Calculated properties

- antipolar orthorhombic (Pbca) ZrO2 with Ce on 6.25% of the cation sites, clamped to the polar phase's (001) plane at 0% biaxial strain, in its own lowest orientation, one quasi-random Zr30Ce2O64 cell: HSE06 on r2SCAN+rVV10 geometries (remark: not checked against measurements) highest filled level relative to the polar Pca21 film's (aligned at the anions) -0.12 eV, lowest empty level relative to the polar Pca21 film's (aligned at the anions) 0.04 eV
- tetragonal (P42/nmc) Hf0.5Zr0.5O2 with Y on 6.25% of the cation sites and compensating vacancies on 1.56% of the O sites, clamped to the polar phase's (001) plane at -3% biaxial strain, in its own lowest orientation, one quasi-random Hf15Zr15Y2O63 cell: HSE06 on r2SCAN+rVV10 geometries (remark: not checked against measurements) highest filled level relative to the polar Pca21 film's (aligned at the anions) -0.04 eV, lowest empty level relative to the polar Pca21 film's (aligned at the anions) 0.73 eV